Calculated properties

## Al8 Nb3 O48 Ta5 Ti8 in Cm
r2SCAN results
K0: 212 GPa

## C1 N1 Ti2 in P4/mmm
r2SCAN results
E_f: -1.5 eV/atom

## As1 Cd1 In1 Mg1 Se2 in P3m1
r2SCAN results
decomposition energy ΔEd (compound minus competing phases): 19 meV per atom

## Sc3PS3 in Pm-3m
r2SCAN+rVV10 results
net spin moment: 0.0 μB per atom

## Ge2SeS in Pmc21, temperature: 300
r2SCAN+rVV10 results
κL along the highest-κ direction at 300 K (r2SCAN, BTE): 9.53 W/mK
mean κ_lat at 300 K with no phonon–isotope scattering (r2SCAN phonon BTE): 5.06 W/mK
four-phonon scattering rate of heat-carrying phonons normalized to their total rate at 300 K (Boltzmann equation, r2SCAN functional): 10.2 %
mean free path above which phonons carry half of the heat at 300 K (Boltzmann transport, r²SCAN): 28.1 nm
κ_lat along the a axis at 300 K from the phonon Boltzmann equation in r2SCAN: 9.53 W/mK
component of the lattice thermal conductivity tensor along b at 300 K (DFT-r2SCAN, BTE): 3.39 W/mK

## Nb1 Si1 Zn1 in Cmcm
r2SCAN+D4 results
atomic volume: 15 Å^3/atom

## As4 Ga2 Hg1 Si1 in I4̄2m, temperature: 300, grain: 50
r2SCAN+rVV10 results
lattice thermal conductivity κL in the c direction at 300 K from the phonon BTE with the r2SCAN functional: 6.43 W/mK
phonon thermal conductivity at 50 nm grain size normalized to the bulk value (r2SCAN with dispersion, 300 K): 41 %

## W2CuGa4Al in P-4m2
revTPSS results
net spin moment: 0.0 μB per atom

## Pt2 S4 U1 in I4₁/a
r2SCAN results
E_f: -1.0 eV/atom

## Bi2 Ge3 Te6 in R3̄m
r2SCAN+rVV10 results
ρ: 7.01 g/cm3
decomposition energy ΔEd (compound minus competing phases): 43 meV per atom
cohesive energy Ec: 3.07 eV/atom
expt.: density = 7.111 g/cm³ (trigonal, X-ray density)

## B1 Sc2 Se1 Si1(112̄3) in P6̄m2
r2SCAN results
E_surf: 1.4 J/m2

## PHF4 in Cmcm
BSE on r2SCAN results
phosphorus K-edge XANES linear dichroic signal: 1.58 Mb
E_CBM − E_peak for the first P K-edge XANES peak (BSE): 6.4 eV

## B4 Rh4 Y1 in P4₂/nmc, spin-orbit: if heavy
anisotropic Eliashberg theory in r2SCAN results
superconducting transition temperature from anisotropic Eliashberg theory in r2SCAN, including any correction for spin-orbit coupling: 13.7 K

## Pb6TeO12 in R3, (10-11) surface
r2SCAN results
E_surf: 0.4 J/m2

## Bi3MgZn2O8 in P-1
r2SCAN results
photon-energy span of the optically clear window above the lowest-lying plasmon mode: 0.74 eV
width of the hyperbolic energy window: 0.18 eV
metric chroma (C*): 5
lightness L*: 50
CIELAB a*: -5
yellowness (b*): 2

## LaAsO4 in I41/a, temperature: 300
Boltzmann equation in PET-MAD, on a structure that the potential relaxed and DFT didn't results
mean lattice thermal conductivity κL at 300 K (BTE, machine learning potential): 6.90 W/mK
MLIP-BTE lattice thermal conductivity κL in the best-conducting direction at 300 K: 7.88 W/mK
Boltzmann-transport lattice thermal conductivity κl along the poorest-conducting direction at 300 K from a machine-learned force field: 4.93 W/mK
κL anisotropy (max/min) at 300 K from the phonon BTE with an ML potential: 1.60
average lattice thermal conductivity without isotope scattering at 300 K from the Boltzmann transport equation with a machine-learned interatomic potential: 6.90 W/mK
avg. phonon linewidth/frequency (300 K, BTE, ML potential): 1.32 %

## F2 Mo3 O7 in Cmcm
r2SCAN results
net spin moment: 0.0 μB per atom

## ZnAs2Cl2 in R-3m, temperature: 900, bands: hse06, carriers: electrons, doping: 19
r2SCAN's bands fitted to HSE06's (with spin-orbit coupling) results
input bandgap (HSE06+SOC): 2.15 eV

## TlAgAlF7 in Imma
r2SCAN+rVV10 results
net spin moment: 0.0 μB per atom

## Be3TeSe2 in P31
a fit to the RPA's screening (on r2SCAN's bands) results
inverse range of the dielectric screening: 1.25 Å⁻¹

## Al3AsS3 in Cm
r2SCAN+rVV10 results
net spin moment: 0.0 μB per atom

## BaCuSi2O6 in I4/mmm
r2SCAN+U results
shear modulus G: 31 GPa
Young's modulus (Y): 84 GPa

## CuCdZnAlTe4 in I-4
PBEsol, with the gap widened to HSE06's results
high-frequency dielectric constant with the band gap corrected to the HSE06 value: 7.9
static dielectric constant with the band gap corrected to the HSE06 value: 10.3

## O7 Si2 Y2 in P2₁/m
r2SCAN results
net spin moment: 0.0 μB per atom